PET-OMat-S (machine-learned potential) run on Ag₃Al₅ (Cm) finished: lowest zone-centre optic mode frequency (negative when imaginary) = 66.70 cm-1
MACE-MPA-0 (machine-learned potential) run on Sr3PdSn3Bi2 (P-62m) finished: lowest zone-centre optic mode frequency (negative when imaginary) = 29.20 cm-1
PBEsol run on ordered Cd₀.₇₅Zn₀.₂₅Te (Pmc2₁) finished: lowest zone-centre optic mode frequency (negative when imaginary) = 22.44 cm-1
PBEsol run on Al₃InN₂P₂ (P3m1) finished: lowest zone-centre optic mode frequency (negative when imaginary) = 49.45 cm-1
PET-OMat-S (machine-learned potential) run on AsMnRu₂ (Fm3̄m) finished: lowest zone-centre optic mode frequency (negative when imaginary) = 167.6 cm-1
PBEsol run on PPd₂Sn (Pnma) finished: lowest zone-centre optic mode frequency (negative when imaginary) = 40.76 cm-1
PBEsol run on Y2Zn2Al (P4/mbm) finished: lowest zone-centre optic mode frequency (negative when imaginary) = 73.42 cm-1
MACE-MPA-0 (machine-learned potential) run on NiRuSn₂Ta₂ (I4̄2d) finished: lowest zone-centre optic mode frequency (negative when imaginary) = 77.64 cm-1